Relaxed structures from a DFT study of an O vacancy near the interface of orthorhombic HfO2(100) on amorphous SiO2

They can include metastable forms and reference structures, such as a clean host or a free molecule. Learned potentials proposed many of the starting structures, and made any amorphous part.

A periodic cell (Hf100O347Si74, charge -1, net moment 1 μB), relaxed in HSE06:
521
Lattice="11.312 11.2991 0 -11.2096 11.2991 0 0 0 25.829" pbc="T T T"
O -1.621 7.958 0.009
O -0.13 10.235 0.033
O -1.556 19.274 0.014
O 0.004 21.53 0.05
O 3.002 5.838 0.138
O -4.534 12.358 0.106
O -6.321 7.617 0.223
O 7.282 8.827 0.208
O 6.782 12.278 0.166
O 2.915 17.295 0.161
O 0.351 6.766 0.349
O -4.028 8.839 0.283
O -1.988 13.217 0.311
O 9.34 13.191 0.277
O 0.385 18.058 0.32
O -8.756 10.934 0.388
O 2.39 10.95 0.371
O 4.913 15.422 0.432
Hf -2.185 4.099 0.938
Hf 1.108 4.942 0.921
Hf -8.716 13.209 0.922
Hf 2.428 13.144 0.958
Hf -2.191 15.416 0.959
Hf 1.106 16.254 0.963
Hf -7.709 9.296 1.103
Hf -0.033 8.583 1.195
Hf 3.502 9.417 1.203
Hf 0.038 19.871 1.188
Hf 4.754 5.633 1.259
Hf 6.843 10.578 1.293
Hf -4.476 10.709 1.252
Hf -5.36 14.136 1.329
Hf 4.66 17.152 1.289
Hf -3.073 7.364 1.405
Hf -0.826 11.919 1.447
Hf 10.525 11.928 1.426
Hf 5.933 14.063 1.361
Hf -3.039 18.686 1.416
O 8.803 10.737 1.749
O -0.397 3.695 1.83
O -2.526 10.697 1.754
O -6.961 12.808 1.785
O 4.255 12.902 1.789
O -4.712 6.17 1.876
O 1.804 8.464 1.926
O -0.379 14.998 1.85
O 1.903 19.711 1.889
O -4.707 17.696 2.107
O 1.995 3.445 2.436
O -5.939 10.026 2.401
O 5.291 10.123 2.431
O 0.971 12.393 2.442
O 7.727 14.624 2.417
O 2.04 14.693 2.435
O 0.985 1.113 2.461
O -3.519 14.601 2.465
O -2.402 5.584 2.57
O -1.377 7.896 2.555
O 4.125 7.995 2.637
O -2.373 16.891 2.563
O -1.349 19.217 2.556
O 3.31 5.619 2.682
O -7.11 7.86 2.65
O -0.292 10.197 2.677
O -4.734 12.284 2.737
O 6.519 12.335 2.734
O 3.251 16.855 2.659
O -0.185 21.497 2.668
O 7.463 8.814 2.912
O 0.755 17.419 2.938
O 0.743 6.109 2.957
O -3.775 8.596 3.012
O -8.232 10.63 3.038
O 2.995 10.723 3.005
O 5.342 15.287 3.032
O -1.475 1.63 3.109
O -1.45 12.909 3.13
O -5.915 15.296 3.055
Hf 0.274 2.846 3.599
Hf -4.227 5.091 3.636
Hf 2.435 7.296 3.584
Hf -6.615 11.805 3.591
Hf 4.672 11.828 3.616
Hf 0.291 14.136 3.607
Hf -4.188 16.386 3.64
Hf 2.462 18.593 3.604
Hf -2.04 9.649 3.713
Hf 9.262 9.696 3.694
Hf 5.633 8.53 3.939
Hf 3.419 4.081 3.994
Hf -0.981 6.27 4.004
Hf -5.629 8.547 3.96
Hf -9.983 10.848 3.971
Hf 1.241 10.832 3.979
Hf -3.31 13.111 4.02
Hf 7.988 13.114 4.006
Hf 3.466 15.353 4.013
Hf -0.957 17.58 4.01
O -7.732 13.261 4.447
O -0.96 4.223 4.517
O -5.461 6.487 4.483
O 1.259 8.756 4.518
O -3.188 11.049 4.545
O 8.093 11.083 4.538
O 3.532 13.273 4.466
O -0.916 15.526 4.523
O 1.3 20.046 4.501
O 5.814 6.508 4.558
O 0.515 1.295 5.022
O -1.723 8.07 5.049
O -6.207 10.306 5.021
O 5.048 10.306 5.009
O 0.56 12.58 5.015
O -1.682 19.385 5.032
O 2.732 5.817 5.125
O -3.946 14.855 5.087
O 7.324 14.853 5.05
O 2.786 17.1 5.111
O 1.674 3.545 5.211
O -2.826 5.806 5.196
O -7.334 8.045 5.244
O 3.932 8.051 5.24
O 1.712 14.835 5.212
O -2.773 17.107 5.2
O -0.524 21.646 5.243
O -0.59 10.335 5.253
O -5.058 12.592 5.314
O 6.196 12.59 5.303
O 0.162 6.507 5.732
O -4.337 8.787 5.686
O 6.944 8.804 5.658
O -8.799 11.05 5.719
O 2.46 11.049 5.708
O -6.568 15.549 5.731
O 4.701 15.546 5.719
O 0.216 17.811 5.717
O -2.08 13.324 5.76
O 9.183 13.331 5.758
Hf 0.077 8.592 6.249
Hf 0.123 19.898 6.241
Hf -2.189 4.075 6.274
Hf 4.554 6.322 6.268
Hf -4.439 10.848 6.265
Hf 6.828 10.846 6.254
Hf -8.911 13.1 6.25
Hf 2.342 13.091 6.258
Hf -2.148 15.369 6.281
Hf 4.605 17.616 6.261
Hf 1.362 5.115 6.644
Hf -3.172 7.395 6.578
Hf -7.623 9.637 6.595
Hf 3.636 9.636 6.589
Hf -0.896 11.924 6.597
Hf 10.377 11.933 6.591
Hf 5.885 14.166 6.648
Hf 1.402 16.411 6.642
Hf -3.131 18.698 6.574
Hf -5.38 14.171 6.652
O -4.864 6.205 7.108
O 1.913 8.523 7.136
O -4.811 17.514 7.132
O 1.961 19.819 7.125
O -0.365 3.96 7.164
O -2.626 10.79 7.173
O 8.639 10.796 7.163
O -7.101 13.034 7.184
O 4.159 13.04 7.181
O -0.317 15.259 7.167
O 0.831 1.136 7.58
O -1.401 7.932 7.633
O -5.87 10.201 7.641
O 5.391 10.205 7.629
O 0.873 12.433 7.577
O -1.353 19.232 7.62
O 3.14 5.639 7.695
O -3.602 14.726 7.719
O 7.657 14.728 7.702
O 3.19 16.939 7.676
O -2.515 5.665 7.816
O -7 7.942 7.84
O 4.261 7.947 7.842
O -0.265 10.171 7.801
O -2.463 16.963 7.815
O -0.213 21.473 7.791
O 1.983 3.378 7.909
O 6.546 12.457 7.943
O 2.031 14.676 7.91
O -4.715 12.453 7.951
O 0.766 6.242 8.342
O -3.76 8.526 8.33
O 7.498 8.538 8.319
O 0.815 17.54 8.334
O -1.52 1.74 8.417
O -8.192 10.771 8.364
O 3.067 10.78 8.358
O -1.471 13.035 8.422
O -5.971 15.241 8.422
O 5.289 15.242 8.413
Hf 9.193 9.701 8.847
Hf 0.183 2.872 8.918
Hf -4.341 5.197 8.884
Hf 2.496 7.399 8.858
Hf -2.068 9.696 8.857
Hf -6.492 11.935 8.929
Hf 4.77 11.935 8.924
Hf 0.231 14.166 8.92
Hf -4.289 16.496 8.891
Hf 2.546 18.698 8.851
Hf -10.043 10.785 9.123
Hf 1.219 10.779 9.127
Hf -1.091 6.396 9.163
Hf -1.041 17.694 9.158
Hf 3.411 4.026 9.325
Hf -5.581 8.669 9.27
Hf 5.68 8.67 9.269
Hf -3.313 13.215 9.328
Hf 7.95 13.216 9.322
Hf 3.463 15.32 9.324
O 1.21 8.731 9.65
O 1.261 20.031 9.639
O -5.585 6.575 9.675
O 5.677 6.579 9.683
O -0.985 4.33 9.813
O -0.931 15.628 9.816
O 8.243 11.217 9.942
O -3.017 11.214 9.952
O -7.694 13.249 9.97
O 3.571 13.25 9.969
O 0.627 1.218 10.087
O 0.688 12.515 10.083
O 2.721 5.815 10.244
O -1.698 8.136 10.219
O -6.118 10.431 10.229
O 5.146 10.433 10.222
O 2.772 17.112 10.233
O -1.648 19.435 10.207
O -0.593 10.339 10.335
O -0.544 21.639 10.324
O -2.882 5.951 10.373
O -3.936 14.998 10.396
O 7.324 15.001 10.386
O -2.829 17.249 10.37
O -7.392 8.167 10.511
O 3.871 8.168 10.515
O 1.597 3.53 10.596
O -5.051 12.749 10.594
O 6.212 12.751 10.591
O 1.65 14.827 10.599
O -4.29 8.918 10.948
O 6.972 8.92 10.944
O 0.001 6.541 11.001
O -6.576 15.59 11.036
O 4.684 15.589 11.032
O 0.054 17.841 10.994
O -2.156 2.202 11.131
O -9.007 10.814 11.093
O 2.261 10.813 11.097
O -2.101 13.498 11.135
Hf 4.447 6.38 11.417
Hf 0.123 8.633 11.416
Hf 4.496 17.679 11.413
Hf 0.176 19.934 11.405
Hf -2.252 4.259 11.467
Hf -9.047 12.849 11.481
Hf 2.217 12.848 11.481
Hf -2.199 15.556 11.468
Hf -4.55 10.925 11.636
Hf 6.71 10.928 11.634
Hf 9.995 11.709 11.641
Hf -1.27 11.705 11.651
Hf 1.233 5.253 11.826
Hf -3.058 7.533 11.818
Hf 1.28 16.55 11.825
Hf -3.005 18.833 11.811
O -4.899 6.333 12.137
Hf -5.317 14.338 12.075
Hf 5.943 14.34 12.073
O -4.844 17.63 12.14
O 1.815 8.211 12.279
Hf -7.923 9.472 12.27
Hf 3.34 9.467 12.273
O 1.865 19.514 12.275
O -0.447 3.979 12.49
O -0.396 15.275 12.498
O 0.278 1.478 12.589
O -2.826 11.044 12.569
O 8.437 11.048 12.559
O 0.335 12.775 12.585
O 3.01 5.785 12.807
O 3.055 17.089 12.8
O -1.394 8.157 12.864
O -0.302 10.287 12.908
O -7.746 12.296 12.923
O 3.514 12.306 12.931
O -1.34 19.457 12.852
O -0.248 21.587 12.893
O -2.5 5.784 12.959
O -6.095 10.351 13.041
O 5.164 10.358 13.041
O -2.446 17.084 12.951
O -6.656 7.71 13.138
O 4.611 7.712 13.141
O -5.131 12.557 13.092
O 6.13 12.561 13.092
O 1.896 3.268 13.227
O 1.945 14.571 13.236
O -3.753 15.086 13.196
O 7.506 15.086 13.194
Si 0.283 2.867 13.387
Si 0.335 14.159 13.391
Si -5.176 7.197 13.547
Si 6.091 7.199 13.548
O -3.987 8.235 13.527
O 7.278 8.238 13.522
O -6.675 14.701 13.556
O 4.588 14.71 13.556
Si -6.43 11.805 13.737
Si 4.831 11.812 13.741
O 0.853 17.133 13.748
O 0.805 5.827 13.751
Si -0.945 9.254 13.994
Si -0.894 20.558 13.979
Si -3.462 5.134 14.114
O -8.535 9.844 14.149
Si -3.405 16.434 14.108
O 2.729 9.838 14.151
Si 3.16 3.491 14.349
Si 2.281 6.098 14.292
Si 3.214 14.801 14.35
Si 2.33 17.409 14.288
O -4.798 5.979 14.591
O -4.737 17.282 14.594
O 0.327 8.701 14.806
O 0.373 20.011 14.801
O -0.248 2.689 14.852
O -0.204 13.96 14.851
O 2.886 4.861 15.148
Si 1.902 8.897 15.145
O -2.066 9.591 15.112
O 9.187 9.596 15.087
O 2.942 16.175 15.144
Si 1.946 20.209 15.146
O 2.554 7.411 15.163
O 2.596 18.721 15.164
O -6.456 11.963 15.365
O 4.807 11.977 15.369
O -8.373 13.624 15.431
O 2.898 13.643 15.442
O -2.51 16.273 15.439
O -2.581 4.972 15.456
O -10.826 11.604 15.958
O 0.438 11.584 15.977
Si -0.227 1.773 16.179
Si -0.186 13.048 16.181
Si -7.129 13.111 16.32
Si 4.14 13.127 16.329
O -1.771 7.338 16.42
O -1.714 18.646 16.407
O -6.197 14.447 16.479
O 5.081 14.456 16.499
Si -2.056 8.927 16.604
O -1.74 12.847 16.574
O 9.531 12.875 16.573
Si -2.015 20.234 16.579
Si -1.88 5.756 16.697
O 1.833 9.498 16.667
Si -1.818 17.062 16.681
O 1.866 20.818 16.667
O -0.487 5.005 17.039
O -0.428 16.308 17.035
Si 0.603 10.434 17.131
Si 0.631 21.757 17.117
O -3.758 14.377 17.232
O 0.549 2.632 17.305
O 0.586 13.915 17.304
O 7.511 14.373 17.277
O -3.477 9.136 17.409
O 7.771 9.148 17.372
O -0.806 9.637 17.375
O -0.778 20.959 17.355
Si -5.212 14.887 17.679
Si 6.057 14.889 17.71
O -7.543 12.676 17.829
O 3.714 12.697 17.838
Si -2.576 13.467 17.803
Si 8.707 13.466 17.823
Si -0.225 3.806 18.109
O -2.663 5.561 18.08
Si -0.183 15.098 18.098
O -5.153 16.46 18.079
O 6.117 16.461 18.118
O -2.616 16.863 18.053
O 0.96 11.235 18.493
O -10.367 11.282 18.477
O -3.235 12.269 18.647
O -1.578 3.09 18.676
O 8.08 12.245 18.655
O -1.547 14.394 18.654
Si 7.053 8.907 18.833
Si -4.199 8.899 18.87
Si -3.913 17.102 18.942
Si -3.952 5.8 18.982
O -5.678 14.063 18.983
O 5.58 14.063 19.01
O 5.441 9.067 19.108
O 7.275 7.372 19.226
O -5.815 9.033 19.154
O 0.63 4.318 19.349
O -3.962 7.369 19.279
Si -6.97 13.15 19.289
Si 4.28 13.158 19.303
O 0.686 15.592 19.337
O 1.206 6.894 19.679
O 1.311 18.156 19.663
O -3.494 9.943 19.883
O 7.776 9.92 19.864
Si 0.326 10.923 19.945
O -1.22 11.264 19.929
Si -2.798 11.394 19.926
Si 0.376 22.193 19.937
Si 8.465 11.37 19.951
O 0.58 20.612 20.01
O 0.51 9.352 20.138
O 10.041 11.233 20.05
O -6.491 11.852 20.094
O 4.743 11.854 20.103
O 3.062 8.693 20.325
O -7.934 13.959 20.325
O -3.822 5.05 20.398
Si 1.168 5.426 20.36
O -8.196 8.687 20.384
O 3.322 13.963 20.352
O -3.773 16.351 20.354
Si 1.188 16.702 20.362
Si 4.667 8.774 20.528
Si 1.58 19.493 20.538
Si 1.535 8.211 20.564
Si -6.59 8.768 20.578
O 2.679 5.116 20.794
O 2.658 16.378 20.909
O -10.202 11.676 21.12
O 0.99 11.78 21.123
O -3.185 12.199 21.244
O 8 12.175 21.245
O -6.123 15.605 21.197
O 5.11 15.649 21.189
O -6.079 7.429 21.334
O 5.204 7.432 21.252
Si 3.557 3.906 21.361
Si 3.6 15.191 21.408
O 5.014 9.905 21.635
O 0.279 5.476 21.714
O -6.213 9.915 21.66
Si -6.513 11.488 21.674
Si 4.705 11.473 21.678
Si -4.624 15.918 21.653
Si 6.611 15.904 21.676
O 0.216 16.799 21.655
O 1.137 7.904 22.104
O 1.087 19.22 22.059
O 7.247 14.543 22.242
O -3.955 14.573 22.225
O 3.277 11.734 22.326
O -7.931 11.765 22.329
Si 7.26 12.948 22.414
Si -3.948 12.979 22.395
Si -9.507 11.934 22.536
Si 1.711 11.975 22.538
O 5.766 12.347 22.523
O -5.438 12.37 22.492
O -4.78 5.758 22.813
Si 5.472 7.044 22.811
O -4.699 17.092 22.762
Si 0.485 17.908 22.815
O 3.285 3.695 22.945
Si 0.525 6.6 22.864
Si -5.809 7.012 22.879
O 3.408 14.953 23.003
O 1.356 2.108 23.099
O 1.42 13.447 23.139
O 4.066 6.685 23.503
O 6.151 8.277 23.636
O 4.126 17.98 23.634
O -0.862 6.757 23.674
O -5.094 8.204 23.735
O -9.973 10.867 23.668
O 1.204 10.9 23.651
O -0.872 18.045 23.67
O -3.113 12.715 23.757
O 8.109 12.679 23.766
O 1.657 17.52 23.836
O 1.652 6.238 23.937
Si 2.459 2.854 24.063
Si 2.544 14.149 24.119
Si 2.956 6.879 24.695
Si 2.866 18.247 24.654
O 3.336 13.034 24.948
O -7.889 13.08 24.886
Si 5.894 8.487 25.214
Si -5.395 8.658 25.24
Si 1.085 11.109 25.231
O 2.707 19.769 25.157
Si -1.105 6.423 25.258
O 2.867 8.367 25.301
Si -10.06 11.077 25.253
Si -3.342 13.214 25.251
Si 7.95 13.156 25.275
Si -1.086 17.73 25.263
O 1.8 3.573 25.402
O -0.626 4.785 25.5
O 1.905 14.875 25.478
O -0.615 16.086 25.522
O -6.072 10.077 25.619
O -3.858 14.709 25.592
O 7.442 14.651 25.633
O 5.144 9.839 25.735
O 0.634 1.239 25.764
O -2.662 5.871 25.797
O 5.29 7.14 25.805
O 0.583 12.564 25.757
O -2.647 17.201 25.817
